DFT results

activated complex in the gas-phase protolytic reaction RuF5 + (CH3)3CNH2 → Ru((CH3)3CNH)F4 + HF, doublet path; ωB97X-D3(BJ) (remark: spin-contaminated); forming H–F bond length: 1.05 Å; Mayer bond order between the bond-forming H and F atoms: 0.67
Ru(EtCp)2 adsorbed on bare Si0.5Ge0.5(100), with buckled dimers (p(2×2)), molecularly adsorbed at 0.82 per nm²; rev-vdW-DF2//r²SCAN+rVV10 (remark: the same calculation in r2SCAN+rVV10 missed its lab check; partly dissociated, with a bond stretched by over 18%; one random arrangement of the alloy); E$_{ads}$ (negative for stable adsorption): -1.39 eV
wurtzite gallium mononitride in P6<sub>3</sub>mc, technetium-for-gallium substitution, +1 charge state, S = 1/2, symmetry close to Cs; PBEsol on HSE06 geometries; total gallium spin population: 0.08 electrons; total nitrogen spin population: 0.20 electrons; total technetium spin population: 0.71 electrons
zinc sulfide (ZnS) in F-43m, antiphase boundary on (112), laterally translated relative to the ideal structure, mean value for the two inequivalent boundaries; PBEsol on r²SCAN geometries (remark: not checked against measurements; the two boundaries charge each other, so it depends on their spacing); fault energy per unit area: 2395 mJ/m²
gaseous BPhCl2, name: dichloro(phenyl)borane; ωB97M-V without VV10//ωB97X-D3(BJ) (remark: not checked against measurements); α$_{iso}$ (static, electronic): 16.8 Å³
polar Pca2₁ phase of Hf$_{0.5}$Zr$_{0.5}$O$_{2}$ with 12.5 cat.% Ce, on a (111) polar-phase template at -2% epitaxial strain, in its own energetically favored orientation, one Hf$_{14}$Zr$_{14}$Ce$_{4}$O$_{64}$ quasirandom configuration; r²SCAN+rVV10 (remark: not checked against measurements); shortest pseudocubic lattice parameter: 5.073 Å; median of the three pseudocubic lattice parameters: 5.096 Å; longest cell edge in the pseudocubic setting: 5.236 Å
alpha-quartz silica, (H$_{i}$–V$_{Si}$) defect complex, M$_{tot}$ = 1 μ_B at q = -2, M$_{tot}$ = 0 μ_B at q = -3, metastable state at q = -3; r²SCAN (remark: one charge is never the lowest (negative U); an unsure charge correction); mass-weighted displacement ΔQ between charge states -2 and -3: 12.61 amu^½ Å; maximum atomic displacement between charge states -2 and -3: 1.22 Å
clean Ta(110), C atom (in C5H12AlO; bonded to H, O and 2 C) of reacted AlMe2(OiPr) (split into C5H12AlO (on Ta) and H (on Ta)), θ = 0.81 nm⁻²; r²SCAN ΔSCF on r²SCAN+rVV10 geometries (remark: its lab check passed, but had no case like this; other products may be lower); C 1s core-level binding energy (CLBE, Fermi-level reference, aligned to one measured peak): 286.72 eV
InSb (F-43m) with Sn on 3.12% of the Sb sites (4.5×10²⁰ cm⁻³), periodic array of neutral dopants, at the undoped r2SCAN+rVV10 lattice, no spin-orbit coupling; TASK on r²SCAN geometries (remark: not checked against measurements); folding-corrected band slope dE/dk at the Fermi surface relative to the undoped band's: 1.01; unfolded spectral weight at the Fermi level: 90 %; fraction of the band's weight on tin at the Fermi surface: 5.9 %; wavefunction weight of the undoped band on the replaced atom at k$_{F}$: 2.5 %
monoclinic ZrO2 in P21/c, La on Zr's site next to Ti on Zr's site, charge -2, spin 1/2, about C1 symmetry, nucleus: Ti with 7 O at 1.92 to 2.66 Å, part of the defect and with the most spin; r²SCAN on HSE06 geometries (remark: not checked against measurements); quadrupole coupling constant eQV_zz/h for titanium-47: -49.9 MHz
surface reaction CH$_{3}$CH(CH$_{3}$)OH_ads → CH$_{3}$CH(CH$_{3}$)O_ads + H_ads on Ru(0001) with 11.8 × 10¹⁴ cm⁻² of preadsorbed F, slab cell with a surface area of 1.02 nm²; harmonic transition-state theory on optB88-vdW//rev-vdW-DF2 (remark: the same calculation in rev-vdW-DF2 missed its lab check on clean surfaces' barriers; may be too fast, as any rise to the separated fragments isn't counted); log₁₀ of the forward rate constant k$_{f}$ (s⁻¹) at 200 °C: -7.9; log₁₀ of the forward rate constant k$_{f}$ (s⁻¹) at 300 °C: -4.2; log₁₀ of the forward rate constant k$_{f}$ (s⁻¹) at 400 °C: -1.5; common logarithm of the reaction probability per surface collision from the gas phase at 300 °C, layer blocking not included: -7.8
an O vacancy with added 2 H near the interface of amorphous ZrO2 on amorphous SiO2, 0.3 Å into the amorphous ZrO2 from interface 1; HISS (remark: one site in one model; a lower structure may be missing; not checked against measurements); E$_{B}$ (positive = exothermic binding) from 2 atomic H, same charge +2 on both sides of the reaction: 4.95 eV
iridium oxide (IrO$_{2}$) in P4$_{2}$/mnm, Fe diffusing by the vacancy mechanism, substitutional on the Ir site, paired with V_Ir; r²SCAN; Bader charge of Fe in the lowest-energy configuration: 1.88 e; magnetic moment of Fe in the lowest-energy state: 3.95 Bohr magnetons; ΔV$_{rel}$ (ground state): -4.2 Å³; closest Fe-O contact in the lowest-energy structure: 1.98 Å
fourth transition state in the aqueous cleavage of the Si-N bond of Si(SiH3)2(NH2)-NHSiH3 (a cluster model of silicon-rich nitride) by OH⁻, 3 further explicit waters, etchant at 1 mol/L, associative path; at this point: H transfer; B3LYP-D4/C-PCM; Si–N_LG distance (LG: leaving group): 1.934 Å; magnitude of the imaginary frequency ν‡: 952 1/cm
amorphous In-Ga oxide (In:Ga = 1:5), O atom (bonded to 3 Ga at 1.87 to 1.98 Å), defect-free, quenched sample 5; r²SCAN (remark: such values missed their lab check; a learned potential made the glass); C_Q(¹⁷O): 6.64 MHz; η (EFG): 0.26
I adsorbed on clean TiN(100), coverage 2.8 nm⁻², removal of one surface atom as TiI(g), 0.71 nm² slab cell; rev-vdW-DF2//r²SCAN+rVV10 (remark: not checked against measurements; an upper bound); removal energy at the easiest site found, with any ligands taken from the surface: 8.20 eV